{"compound": "interstitial O near the interface of Al2O3 on Al0.25Ga0.75N(0001)", "system": "5.9 Å into the Al0.25Ga0.75N from interface 1, the Ga face, (0001), of Al0.25Ga0.75N against Al2O3, bonded to 1 Al + 3 Ga at charge +2, bonded to 1 Al + 2 Ga at charge -2", "method": "DFT (r2SCAN)", "remark": "one site in one model; includes a wider rearrangement of the stack; the defect moves or rebonds away from this site; the same calculation in HSE06 missed its lab check", "effective correlation energy U_eff at charge state +1 [eV]": 0.01, "effective correlation energy U_eff at charge state 0 [eV]": 1.65}
{"compound": "reaction Ir(MeCp)(chd)* → Ir(MeCp)* + chd* on Ir(211) precovered with 7.7 O per nm²", "system": "1.82 nm² cell, chd: 1,3-cyclohexadiene", "method": "harmonic transition-state theory on optB88-vdW//rev-vdW-DF2", "remark": "the same calculation in rev-vdW-DF2 missed its lab check on clean surfaces' barriers; an adsorbate's ring lies on the surface, and has nearly left its metal; an adsorbed state may be short-lived; the barrier may be far too high, as the path may not begin at the reactant's lowest pose; DFT didn't follow the whole path; may be too fast, as any rise to the separated fragments isn't counted", "200 °C forward rate constant, log10(k/s⁻¹)": 7.0, "300 °C forward rate constant, log10(k/s⁻¹)": 8.3, "400 °C forward rate constant, log10(k/s⁻¹)": 9.2}
{"compound": "HfO2", "space_group": "Pca21", "system": "Mg on Hf's site next to N on O's site, charge +2, spin 1/2, on the O site with 3 Hf at a mean 2.10 Å, about C1 symmetry, nucleus: N with 2 O at 1.34 to 1.36 Å, 1 Mg at 2.29 Å and 1 Hf at 2.31 Å, part of the defect and with the most spin", "method": "hybrid DFT (HSE06)", "remark": "the electron may be partly the host's own", "¹⁴N principal hyperfine coupling constant (smallest in magnitude) [MHz]": -0.13, "¹⁴N HFC principal value Aii (second largest in magnitude) [MHz]": -1.45, "largest-magnitude principal value of the ¹⁴N hyperfine tensor [MHz]": 109, "core-polarization contribution to the ¹⁴N isotropic hyperfine coupling constant [MHz]": -36.3}
{"compound": "InGaZnO4 (R3m) with Y on 11.1% of the Zn sites (1.4×10²¹ cm⁻³)", "system": "crystal with Ga and Zn in separate layers, periodic array of neutral dopants, at the undoped r2SCAN lattice, no spin-orbit coupling", "method": "LAK on r2SCAN geometries", "remark": "the same calculation in HSE06 missed its lab check", "Fermi energy EF above the valence-band maximum (VBM) [eV]": 3.466, "optical band gap widening [eV]": 1.499, "m*e,opt [m0]": 0.469, "unscreened plasma frequency [eV]": 2.00}
{"compound": "wurtzite aluminum nitride", "space_group": "P6_3mc, hexagonal", "system": "vacancy–Zn complex (V(N)–Zn(Al)), total magnetic moment 0 μB for q = +2 and 1 μB for q = +1", "method": "DFT (r2SCAN)", "remark": "such barriers missed their lab check, and real ones can be far lower", "non-radiative electron-capture barrier by Marcus theory, starting from charge state +2 [eV]": 2.09, "classical barrier to hole trapping by the defect in charge state +1, from configuration-coordinate curves [eV]": 0.03, "Marcus activation energy for hole capture by the defect in charge state +1 [eV]": 0.03}
{"compound": "fluorinated α-Al2O3(1-102) surface with terminal and bridging F densities of 8.2 and 8.2 per nm²", "system": "surface Al atom (bonded to 3 F, and to Cl of the adsorbate; 0.4 Å above the adsorbate-free surface's top heavy atom) beside reacted HfCl4 (split into Cl3Hf (on F) and Cl (on Al)), adsorption density 0.82 nm⁻²", "method": "r2SCAN ΔSCF on r2SCAN+rVV10 geometries", "remark": "its lab check passed, but had no case like this; the surface is metastable, as it has a lower form; other products may be lower", "Al 2p3/2 relative binding energy (substrate line set to zero) [eV]": 0.50, "initial-state contribution to the substrate-referenced aluminum 2p3/2 binding-energy shift [eV]": -0.31, "final-state contribution to the Al 2p3/2 core-level shift relative to the substrate peak [eV]": 0.81}
{"compound": "hexagonal gallium(III) nitride", "system": "Zn–Fe complex (Zn(Ga)–Fe(Ga)), charge 0, spin 2, about C1 symmetry, nucleus: Zn with 4 N at 1.99 to 2.13 Å, part of the defect, 3.19 Å from the atom with the most spin", "method": "r2SCAN on HSE06 geometries", "quadrupole coupling constant of ⁶⁷Zn [MHz]": 23.9, "Voronoi atomic spin population ρ [electrons]": -0.007}
{"compound": "single Bi adatom on the W(211) surface", "method": "DFT (PBEsol)", "minimum adatom–W distance in the ground-state adsorption geometry [Å]": 2.91, "adatom height at the lowest-energy site, relative to the outermost atom of the clean surface [Å]": 1.61, "atoms-in-molecules (AIM) charge at the lowest-energy site [e]": -0.21, "adatom local spin magnetic moment, magnitude, by Hirshfeld analysis at the energetically most favorable site [μ_B]": 0.00}
{"compound": "amorphous SiO2 with Si-CH3 at a density of 4.1 nm⁻²", "system": "one impact of a neutral 50 eV Ar atom, perpendicular incidence, path missing H (1.2 Å above the top) by 0.98 Å and H (1.4 Å above the top) by 1.54 Å, slab temperature 0 K, depth origin at the host's highest atom, increasing downward", "method": "r2SCAN molecular dynamics", "remark": "the total energy wasn't well conserved; one trajectory, not a mean; a learned potential made the glass", "E_kin of the projectile at 0.8 fs [eV]": 50.00, "E_kin of the projectile at 5 fs [eV]": 49.77, "E_kin of the projectile at 9.2 fs [eV]": 48.24, "E_kin of the projectile at 13.6 fs [eV]": 43.55, "E_kin of the projectile at 18 fs [eV]": 37.50, "E_kin of the projectile at 22.8 fs [eV]": 32.25}
{"compound": "HBr adsorbed on 4H-SiC(000-1), with one H on each top C atom", "system": "coverage 1.02 per nm², intact", "method": "r2SCAN+rVV10", "nearest nonbonded approach of adsorbate H to surface H [Å]": 2.15, "largest Δr(Br–H) upon adsorption [Å]": 0.006}
{"compound": "reaction Hf(N(CH3)2)3(NH3)(Cp)* → Hf(N(CH3)2)3(NH2)(Cp)* + H* on Hf/N-terminated HfN(100)", "method": "harmonic transition-state theory on RPBE//rev-vdW-DF2", "remark": "a much lower path may exist", "200 °C forward rate constant, log10(k/s⁻¹)": -1.3, "300 °C forward rate constant, log10(k/s⁻¹)": 1.0, "400 °C forward rate constant, log10(k/s⁻¹)": 2.6, "log10 kb (s⁻¹ per site, unit coverages) at 300 °C": -11.2}
{"compound": "zincite (zinc(II) oxide)", "system": "As at the O position (As(O)), total magnetic moment 0 μB for q = +5 and 1 μB for q = +4, metastable configuration at q = +5", "method": "DD-r2SCAN", "remark": "it has rearranged away from the named sites; one charge is never the lowest (negative U); the same atoms are lower as another defect; an unsure charge correction; one vibration describes it poorly; such values missed their lab check", "dimensionless Huang–Rhys coupling constant S for the defect relaxing in charge state +5 from its charge +4 geometry": 60, "effective phonon energy ħΩ in charge state +5, along the +5/+4 configuration coordinate [meV]": 38, "effective phonon energy ħΩ in charge state +4, along the +5/+4 configuration coordinate [meV]": 17}
{"compound": "migration of S atoms along the symmetric Σ7 [-111] tilt grain boundary on the (321) plane in fcc Cu", "method": "DFT (PBEsol)", "remark": "the same calculation in r2SCAN missed its lab check", "Ea along [-111], with any defect formation energy included [eV]": 1.37, "Ea along [1-45], with any defect formation energy included [eV]": 1.37}
{"compound": "the first transition state in the aqueous cleavage of the Si-N bond of Si(OPO(OH)2)(OH)2-NHSiH3 (a cluster model of nitride in phosphoric acid) by OH⁻ with N(CH3)4⁺", "system": "3 further explicit waters, etchant at 1 mol/L, its parts already together, associative path; at this point: Si-O forms and H transfer", "method": "B3LYP-D4/C-PCM", "r(Si–N_leaving) [Å]": 1.853, "magnitude of the imaginary vibrational frequency [cm^-1]": 118, "Si-O distance (forming bond) [Å]": 2.418, "∠(incoming group···central atom–leaving group) [°]": 177}
{"compound": "Mo in place of one Ti atom 5.1 Å below the Si/Ti-terminated TiSi(210) surface", "system": "axes b < c < a", "method": "BEEF-vdW on rescaled rev-vdW-DF2 geometries", "remark": "the same calculation in rev-vdW-DF2 missed its lab check on pure metals", "Mo_Ti defect formation energy with chemical potentials from solid Mo and solid Ti [eV]": 0.85}
{"compound": "monoclinic ZrO2", "space_group": "P21/c", "system": "Sc on Zr's site next to Y on Zr's site, charge -1, spin 1/2, about C1 symmetry, nucleus: O with 2 Zr at 2.05 to 2.12 Å and 1 Sc at 2.08 Å, 2.8 Å from the atom with the most spin", "method": "hybrid DFT (HSE06)", "remark": "this charge is never the stable one", "p contribution to the site's PAW-sphere spin magnetisation [electrons]": 0.038}